First-principles data

compound  symmetry  case  theory  remark  result
monoclinic Bi2SiO5  C2/c  conduction electrons  HSE06 with spin–orbit coupling  -  300 K Seebeck coefficient when doped to 1e+18 carriers per cubic centimeter -592 μV/K; 300 K Seebeck coefficient when doped to 1e+19 carriers per cubic centimeter -394 μV/K; 300 K Seebeck coefficient when doped to 1e+20 carriers per cubic centimeter -205 μV/K; 300 K Seebeck coefficient when doped to 1e+21 carriers per cubic centimeter -54 μV/K
triclinic Ag2BaSiTe3Se  P1  p-type transport  r2SCAN with spin–orbit coupling  The undoped crystal's own electrons and holes change the coefficient by 10 μV/K or more up to 10¹⁹ per cm³ at 600 K and up to 10¹⁹ at 900 K, and the second set's often at heavier doping and lower temperature too. Those values hang on the gap, and on giving electrons and holes the same relaxation time. r2SCAN usually makes a gap too narrow. HSE06 gives these bands a gap of 0.55 eV  300 K Seebeck coefficient when doped to 1e+18 carriers per cubic centimeter 355 μV/K; 300 K Seebeck coefficient when doped to 1e+19 carriers per cubic centimeter 175 μV/K; 300 K Seebeck coefficient when doped to 1e+20 carriers per cubic centimeter 50 μV/K